Computed values

r²SCAN+rVV10 shifted to the HSE06 gap predicts that RbAgThTe3 in Cmcm, #63 has a refractive index at long wavelengths of 2.69, an electronic permittivity of 7.24, a refractive index at 589 nm of 3.11, a birefringence at long wavelengths of 0.216, a birefringence at 589 nm of 0.356 and an onset of direct absorption at 1 per μm of 2.16 eV. r²SCAN+rVV10 shifted to the HSE06 gap predicts that C4H9N3O6 in P1, #1 has a refractive index at long wavelengths of 1.58, an electronic permittivity of 2.48, a refractive index at 589 nm of 1.59, a birefringence at long wavelengths of 0.080, a birefringence at 589 nm of 0.083 and a Abbe number of 53. r²SCAN+rVV10 shifted to the HSE06 gap predicts that KYTe2 in R-3m, #166 has a refractive index at long wavelengths of 2.45, an electronic permittivity of 6.02, a refractive index at 589 nm of 2.71, a birefringence at long wavelengths of 0.153, a birefringence at 589 nm of 0.261 and an onset of direct absorption at 1 per μm of 3.02 eV. r²SCAN shifted to the HSE06 gap gives Ba2LaVO6 in Fm-3m, #225 a refractive index at long wavelengths of 2.23, an electronic permittivity of 4.98, a refractive index at 589 nm of 2.34, a Abbe number of 14, an onset of direct absorption at 1 per μm of 3.18 eV and a calculated onset above band gap of 0.25 eV. r²SCAN+rVV10 shifted to the HSE06 gap gives KLaSiS4 in P2_1/m, #11 a refractive index at long wavelengths of 2.18, an electronic permittivity of 4.73, a refractive index at 589 nm of 2.26, a birefringence at long wavelengths of 0.071, a birefringence at 589 nm of 0.087 and a Abbe number of 19. r²SCAN shifted to the HSE06 gap gives pyrochlore Sn2Nb2O7 a refractive index at long wavelengths of 2.86, an electronic permittivity of 8.16, a refractive index at 589 nm of 1.94, an onset of direct absorption at 1 per μm of 1.80 eV, a calculated onset above band gap of 0.23 eV and an onset of direct absorption at 10 per μm of 1.82 eV. r²SCAN+rVV10 shifted to the HSE06 gap predicts that CdZnCl4 in C2/m, #12 has a refractive index at long wavelengths of 1.86, an electronic permittivity of 3.47, a refractive index at 589 nm of 1.89, a birefringence at long wavelengths of 0.052, a birefringence at 589 nm of 0.055 and a Abbe number of 40. r²SCAN+U shifted to the HSE06 gap gives UTa3O10 in Fddd, #70 a refractive index at long wavelengths of 2.08, an electronic permittivity of 4.31, a refractive index at 589 nm of 2.13, a birefringence at long wavelengths of 0.111, a birefringence at 589 nm of 0.116 and a Abbe number of 31. r²SCAN+U shifted to the HSE06 gap predicts that Mg30SnVO32 in P4/mmm, #123 has a refractive index at long wavelengths of 1.79, an electronic permittivity of 3.22, a refractive index at 589 nm of 1.84, a birefringence at long wavelengths of 0.000, a birefringence at 589 nm of 0.000 and a Abbe number of 22. r²SCAN shifted to the HSE06 gap gives Ba2SrCaO4 in P2/m, #10 a refractive index at long wavelengths of 1.89, an electronic permittivity of 3.59, a refractive index at 589 nm of 1.93, a birefringence at long wavelengths of 0.002, a birefringence at 589 nm of 0.004 and a Abbe number of 30. r²SCAN shifted to the HSE06 gap predicts that RbPu(CO3)2 in C2/c has a refractive index at long wavelengths of 1.65, an electronic permittivity of 2.71, a refractive index at 589 nm of 1.66, a birefringence at long wavelengths of 0.101, a birefringence at 589 nm of 0.107 and a Abbe number of 50. r²SCAN+rVV10 shifted to the HSE06 gap predicts that C15H16N2O5S in P-1, #2 has a refractive index at long wavelengths of 1.73, an electronic permittivity of 2.98, a refractive index at 589 nm of 1.76, a birefringence at long wavelengths of 0.203, a birefringence at 589 nm of 0.224 and a Abbe number of 25. r²SCAN+U+rVV10 shifted to the HSE06 gap predicts that C10H20MnO12 in P-1, #2 has a refractive index at long wavelengths of 1.64, an electronic permittivity of 2.70, a refractive index at 589 nm of 1.67, a birefringence at long wavelengths of 0.221, a birefringence at 589 nm of 0.245 and a Abbe number of 32. r²SCAN shifted to the HSE06 gap predicts that Li2MgTeSe4 in Imma, #74 has a refractive index at long wavelengths of 3.47, an electronic permittivity of 12.1, a refractive index at 589 nm of 4.78, a birefringence at long wavelengths of 0.206, a birefringence at 589 nm of 1.264 and an onset of direct absorption at 1 per μm of 1.47 eV. r²SCAN+U shifted to the HSE06 gap gives Cs3UF8 in P6_3mc, #186 a refractive index at long wavelengths of 1.54, an electronic permittivity of 2.37, a refractive index at 589 nm of 1.55, a birefringence at long wavelengths of 0.000, a birefringence at 589 nm of 0.000 and a Abbe number of 56. r²SCAN shifted to the HSE06 gap gives LiBa2Si3 in Fddd, #70 a refractive index at long wavelengths of 4.43, an electronic permittivity of 19.6, a refractive index at 589 nm of 3.41, a birefringence at long wavelengths of 0.821, a birefringence at 589 nm of 0.316 and an onset of direct absorption at 1 per μm of 0.42 eV. r²SCAN shifted to the HSE06 gap predicts that CsBi4F13 in I-4, #82 has a refractive index at long wavelengths of 1.73, an electronic permittivity of 3.00, a refractive index at 589 nm of 1.76, a birefringence at long wavelengths of 0.004, a birefringence at 589 nm of 0.003 and a Abbe number of 46. r²SCAN+U+rVV10 shifted to the HSE06 gap gives Na6FeBr2Cl6 in Fm-3m, #225 a refractive index at long wavelengths of 1.64, an electronic permittivity of 2.69, a refractive index at 589 nm of 1.66, a Abbe number of 42, an onset of direct absorption at 1 per μm of 5.29 eV and a calculated onset above band gap of 1.32 eV. r²SCAN shifted to the HSE06 gap gives LiLaGeO4 in Pbcn, #60 a refractive index at long wavelengths of 1.86, an electronic permittivity of 3.47, a refractive index at 589 nm of 1.89, a birefringence at long wavelengths of 0.013, a birefringence at 589 nm of 0.014 and a Abbe number of 49. r²SCAN shifted to the HSE06 gap predicts that La3AgSiS7 in P6_3, #173 has a refractive index at long wavelengths of 2.52, an electronic permittivity of 6.35, a refractive index at 589 nm of 2.67, a birefringence at long wavelengths of 0.031, a birefringence at 589 nm of 0.039 and a Abbe number of 13. r²SCAN+U+rVV10 shifted to the HSE06 gap gives KNiBr3 in Pnma, #62 a refractive index at long wavelengths of 1.92, an electronic permittivity of 3.69, a refractive index at 589 nm of 1.98, a birefringence at long wavelengths of 0.031, a birefringence at 589 nm of 0.042 and a Abbe number of 21. r²SCAN+rVV10 shifted to the HSE06 gap predicts that C10H13ClN4O3 in P-1, #2 has a refractive index at long wavelengths of 1.74, an electronic permittivity of 3.02, a refractive index at 589 nm of 1.77, a birefringence at long wavelengths of 0.306, a birefringence at 589 nm of 0.344 and a Abbe number of 29. r²SCAN+rVV10 shifted to the HSE06 gap predicts that K2TeI4Cl2 in C2/m has a refractive index at long wavelengths of 2.38, an electronic permittivity of 5.68, a refractive index at 589 nm of 2.84, a birefringence at long wavelengths of 0.454, a birefringence at 589 nm of 0.950 and an onset of direct absorption at 1 per μm of 2.40 eV. r²SCAN+U shifted to the HSE06 gap predicts that KIn2CrF6 in Pnnm, #58 has a refractive index at long wavelengths of 1.75, an electronic permittivity of 3.06, a refractive index at 589 nm of 1.80, a birefringence at long wavelengths of 0.032, a birefringence at 589 nm of 0.037 and a Abbe number of 20. r²SCAN+rVV10 shifted to the HSE06 gap gives Ba5Hf4S13 in I4/mmm, #139 a refractive index at long wavelengths of 2.64, an electronic permittivity of 6.98, a refractive index at 589 nm of 3.03, a birefringence at long wavelengths of 0.011, a birefringence at 589 nm of 0.028 and an onset of direct absorption at 1 per μm of 2.02 eV. r²SCAN+rVV10 shifted to the HSE06 gap predicts that K4CeAc3S8 in R-3m, #166 has a refractive index at long wavelengths of 1.94, an electronic permittivity of 3.78, a refractive index at 589 nm of 1.99, a birefringence at long wavelengths of 0.081, a birefringence at 589 nm of 0.090 and a Abbe number of 31. r²SCAN+rVV10 shifted to the HSE06 gap gives K3CeTb2S6 in C2/m, #12 a refractive index at long wavelengths of 2.01, an electronic permittivity of 4.03, a refractive index at 589 nm of 2.06, a birefringence at long wavelengths of 0.091, a birefringence at 589 nm of 0.105 and a Abbe number of 25. r²SCAN+rVV10 shifted to the HSE06 gap predicts that Cu2CdGeTe4 in I-42m, #121 has a refractive index at long wavelengths of 3.53, an electronic permittivity of 12.4, a refractive index at 589 nm of 2.96, a birefringence at long wavelengths of 0.204, a birefringence at 589 nm of 0.187 and an onset of direct absorption at 1 per μm of 0.76 eV. r²SCAN shifted to the HSE06 gap predicts that LiBF4·H2O in Pnna, #52 has a refractive index at long wavelengths of 1.36, an electronic permittivity of 1.84, a refractive index at 589 nm of 1.36, a birefringence at long wavelengths of 0.018, a birefringence at 589 nm of 0.018 and a Abbe number of 140. r²SCAN+rVV10 shifted to the HSE06 gap gives Pu2BrCl5 in Pm, #6 a refractive index at long wavelengths of 1.92, an electronic permittivity of 3.69, a refractive index at 589 nm of 1.96, a birefringence at long wavelengths of 0.041, a birefringence at 589 nm of 0.043 and a Abbe number of 34. r²SCAN shifted to the HSE06 gap predicts that Zn3MoN4 in Pmn21 has a refractive index at long wavelengths of 2.62, an electronic permittivity of 6.85, a refractive index at 589 nm of 2.78, a birefringence at long wavelengths of 0.065, a birefringence at 589 nm of 0.085 and a Abbe number of 13. r²SCAN+rVV10 shifted to the HSE06 gap predicts that C9H8O4 in P-1 has a refractive index at long wavelengths of 1.68, an electronic permittivity of 2.81, a refractive index at 589 nm of 1.71, a birefringence at long wavelengths of 0.137, a birefringence at 589 nm of 0.162 and a Abbe number of 30.